Calculated properties

## NaSrP (P-62m, hexagonal)
r2SCAN results
shear modulus: 32 GPa
Young's modulus: 75 GPa

## PtGeS (Pca21, orthorhombic)
r2SCAN results
net magnetic moment: 0.00 μB/atom